At the r²SCAN level, rhombohedral BaTeO3 [R3c] shows a ρ of 5.84 g cm⁻³, an energy above the convex hull of competing phases of 44 meV per atom and an energy of cohesion of 4.62 eV atom⁻¹.